{"compound": "monoclinic Ga7Co2Mg3", "space_group": "C2/c, No. 15", "method": "r²SCAN", "heat of formation [eV per atom]": -0.20}
{"compound": "tetragonal Ag2Ba2TeSeF2", "space_group": "P4mm, No. 99", "method": "r²SCAN", "heat of formation [eV per atom]": -2.23}
{"compound": "CuAl2-type Ta2Ni", "space_group": "I4/mcm", "method": "r²SCAN", "heat of formation [eV per atom]": -0.25}
{"compound": "orthorhombic OsErB2", "space_group": "Pnma, No. 62", "method": "r²SCAN", "heat of formation [eV per atom]": -0.69}
{"compound": "rhombohedral Sn2Ni3Ti2", "space_group": "R3m, No. 160", "method": "r²SCAN", "heat of formation [eV per atom]": -0.46}
{"compound": "monoclinic TbNdTl2Se4", "space_group": "P2/m, No. 10", "method": "r2SCAN+rVV10", "heat of formation [eV per atom]": -1.59}
{"compound": "monoclinic Bi7Sb5", "space_group": "Cm, No. 8", "method": "r2SCAN+rVV10", "heat of formation [eV per atom]": -0.01}
{"compound": "orthorhombic MnBPO", "space_group": "Pmc21, No. 26", "method": "r²SCAN", "heat of formation [eV per atom]": -0.98}
{"compound": "orthorhombic Au5PtPd6", "space_group": "Cmmm, No. 65", "method": "r²SCAN", "heat of formation [eV per atom]": -0.07}
{"compound": "RbTlCdCl6", "space_group": "P312", "method": "r2SCAN+rVV10", "heat of formation [eV per atom]": -1.42}
{"compound": "NaAg2GaF8", "space_group": "C2/m", "method": "r²SCAN", "heat of formation [eV per atom]": -2.11}
{"compound": "tetragonal VHf5Sb2", "space_group": "I4/mcm, No. 140", "method": "r²SCAN", "heat of formation [eV per atom]": -0.43}
{"compound": "Rb2Re3Se6", "space_group": "C2/c", "method": "r2SCAN+rVV10", "heat of formation [eV per atom]": -0.79}
{"compound": "hexagonal Ni3MgSi2", "space_group": "P6/mmm, No. 191", "method": "r²SCAN", "heat of formation [eV per atom]": -0.47}
{"compound": "tetragonal EuHI", "space_group": "P4/nmm, No. 129", "method": "r2SCAN+rVV10", "heat of formation [eV per atom]": -1.35}
{"compound": "trigonal Cd2Cu2Sr3Sb4", "space_group": "P-3m1, No. 164", "method": "r2SCAN+rVV10", "heat of formation [eV per atom]": -0.73}
{"compound": "La2Fe14B", "space_group": "P42/mnm", "method": "r²SCAN", "heat of formation [eV per atom]": -0.01}
{"compound": "monoclinic Au3LaSi2", "space_group": "C2/m, No. 12", "method": "r²SCAN", "heat of formation [eV per atom]": -0.56}
{"compound": "triclinic C13H12AgN3S2", "space_group": "P-1, No. 2", "method": "r2SCAN+rVV10", "heat of formation [eV per atom]": 0.03}
{"compound": "tetragonal PdRuSc2", "space_group": "P4/mmm, No. 123", "method": "r²SCAN", "heat of formation [eV per atom]": -0.85}
{"compound": "C9H14O2", "space_group": "P21", "method": "r2SCAN+rVV10", "heat of formation [eV per atom]": -0.26}
{"compound": "Nd3NbO7", "space_group": "Cmcm", "method": "r²SCAN", "heat of formation [eV per atom]": -3.51}
{"compound": "monoclinic ZrNpS4", "space_group": "C2/m, No. 12", "method": "r2SCAN+rVV10", "heat of formation [eV per atom]": -1.75}
{"compound": "Sr2PdPtN2", "space_group": "Pmmm", "method": "r²SCAN", "heat of formation [eV per atom]": -0.72}
{"compound": "triclinic ordered Cs0.5K0.5H2", "space_group": "P1, No. 1", "method": "r²SCAN", "heat of formation [eV per atom]": -0.14}
{"compound": "monoclinic PdFe2Cl6", "space_group": "C2/c, No. 15", "method": "r2SCAN+U+rVV10", "heat of formation [eV per atom]": -0.92}
{"compound": "monoclinic PaInLi2Br8", "space_group": "P2/m, No. 10", "method": "r2SCAN+rVV10", "heat of formation [eV per atom]": -1.42}
{"compound": "monoclinic UCa2Li3S6", "space_group": "C2/m, No. 12", "method": "r²SCAN", "heat of formation [eV per atom]": -1.89}
{"compound": "NpO2I", "space_group": "P21/m", "method": "r2SCAN+rVV10", "heat of formation [eV per atom]": -2.59}
{"compound": "monoclinic NpLa2Na3Te6", "space_group": "C2/m, No. 12", "method": "r2SCAN+rVV10", "heat of formation [eV per atom]": -1.54}
{"compound": "orthorhombic NiCu2F5", "space_group": "Cmcm, No. 63", "method": "r2SCAN+U", "heat of formation [eV per atom]": -1.79}
{"compound": "monoclinic Pu3HgTl2O12", "space_group": "C2/m, No. 12", "method": "r²SCAN", "heat of formation [eV per atom]": -1.94}